Computed values

With r²SCAN-D4/SMD//B3LYP-D4 with 12 explicit outer waters, we obtain for [TiO(H$_2$O)$_5$]²⁺ + HF ⇌ [TiF(OH)(H$_2$O)$_4$]²⁺ + H$_2$O in water (remark: not checked against measurements, and ωB97M-V/SMD's mean absolute error on binding constants is 1.8 log units; a structure keeps a stray imaginary mode) a logarithmic equilibrium constant log K at 25 °C of 6.7. With PBE0-D3(BJ)/SMD//B3LYP-D4 with 12 explicit outer waters, we obtain for the ligand exchange [SbCl(OH)$_5$]⁻ + H⁺ + Cl⁻ → [SbCl$_2$(OH)$_4$]⁻ + H$_2$O in water (remark: not checked against measurements, and ωB97M-V/SMD's mean absolute error on binding constants is 1.8 log units) a logarithmic equilibrium constant log K at 25 °C of -0.4. With ωB97M-V/C-PCM//B3LYP-D4 with no outer waters, we obtain for ligand exchange between [SiF(OH)$_4$]⁻ and HF yielding [SiF$_2$(OH)$_3$]⁻ and H$_2$O in aqueous solution (remark: not checked against measurements, and ωB97M-V/SMD's mean absolute error on binding constants is 8.1 log units) a logarithmic equilibrium constant log K at 25 °C of 11.5. With PBE0-D3(BJ)/SMD//B3LYP-D4 with no outer waters, we obtain for the aqueous equilibrium [TiO(OH)4]²⁻ + H4SiO4 ⇌ [Ti(H3SiO4)(OH)5]²⁻ (ligand, in any protonation state: silicate) (remark: not checked against measurements, and ωB97M-V/SMD's mean absolute error on binding constants is 8.1 log units) a logarithmic equilibrium constant log K at 25 °C of 3.6. With ωB97M-V/SMD//B3LYP-D4 with no outer waters, we obtain for the aqueous equilibrium [AsO2(OH)2]⁻ + H3PO4 ⇌ [As(HPO4)(OH)4]⁻ (ligand, in any protonation state: phosphate) (remark: not checked against measurements, and ωB97M-V/SMD's mean absolute error on binding constants is 8.1 log units) a logarithmic equilibrium constant log K at 25 °C of 1.5 and a standard free energy of reaction (ΔG°_r, 25 °C) of -8.7 kJ/mol. With ωB97M-V/C-PCM//B3LYP-D4 with no outer waters, we obtain for the ligand exchange [TeF(OH)$_3$(H$_2$O)] + HF → [TeF$_2$(OH)$_2$] + 2 H$_2$O in water (remark: not checked against measurements, and ωB97M-V/SMD's mean absolute error on binding constants is 8.1 log units) a logarithmic equilibrium constant log K at 25 °C of 6.1. With ωB97M-V/SMD//B3LYP-D4 with 12 explicit outer waters, we obtain for the aqueous equilibrium [GeF3(OH)2]⁻ + HF ⇌ [GeF4(OH)(H2O)]⁻ (remark: not checked against measurements, and ωB97M-V/SMD's mean absolute error on binding constants is 1.8 log units) a logarithmic equilibrium constant log K at 25 °C of 5.6 and a standard free energy of reaction (ΔG°_r, 25 °C) of -31.8 kJ/mol. With ωB97M-V/C-PCM//B3LYP-D4 with no outer waters, we obtain for the ligand exchange [TaO(OH)$_3$(H$_2$O)$_2$] + C$_2$H$_5$NO$_2$ → [TaO(C$_2$H$_4$NO$_2$)(OH)$_2$(H$_2$O)] + 2 H$_2$O in water (ligand, in any protonation state: glycinate) (remark: not checked against measurements, and ωB97M-V/SMD's mean absolute error on binding constants is 8.1 log units) a logarithmic equilibrium constant log K at 25 °C of 9.5. With PBE0-D3(BJ)/SMD//B3LYP-D4 with 12 explicit outer waters, we obtain for the aqueous equilibrium [As(OH)3] + Cl⁻ + H⁺ ⇌ [AsCl(OH)2] + H2O (remark: not checked against measurements, and ωB97M-V/SMD's mean absolute error on binding constants is 1.8 log units; a structure keeps a stray imaginary mode) a logarithmic equilibrium constant log K at 25 °C of -3.2. Calculations on the aqueous equilibrium [Sb(OH)3] + NH3 ⇌ [Sb(NH3)(OH)3] with r²SCAN-D4/SMD//B3LYP-D4 with no outer waters (remark: not checked against measurements, and ωB97M-V/SMD's mean absolute error on binding constants is 8.1 log units) yield a logarithmic equilibrium constant log K at 25 °C of -1.4. Calculations on the conversion of [TaO(OH)$_3$(H$_2$O)$_2$] to [TaF(OH)$_4$(H$_2$O)] in water with uptake of HF and release of H$_2$O with PBE0-D3(BJ)/SMD//B3LYP-D4 with no outer waters (remark: not checked against measurements, and ωB97M-V/SMD's mean absolute error on binding constants is 8.1 log units) yield a logarithmic equilibrium constant log K at 25 °C of 10.5. With PBE0-D3(BJ)/SMD//B3LYP-D4 with 12 explicit outer waters, we obtain for the aqueous equilibrium [AsCl2(OH)] + Cl⁻ + H⁺ ⇌ [AsCl3(H2O)] (remark: not checked against measurements, and ωB97M-V/SMD's mean absolute error on binding constants is 1.8 log units) a logarithmic equilibrium constant log K at 25 °C of -8.6.